Calculated properties

Within r²SCAN, an O vacancy with added 2 H near the interface of orthorhombic Hf0.5Zr0.5O2(100) on amorphous SiO2 (0.3 Å into the orthorhombic Hf0.5Zr0.5O2 from interface 1) (remark: one site in one model; the same calculation in HSE06 missed its lab check) is found to have a CTL (+2/0) relative to the o-Hf0.5Zr0.5O2 VBM of 3.01 eV and a CTL (0/-2) relative to the o-Hf0.5Zr0.5O2 VBM of 4.16 eV.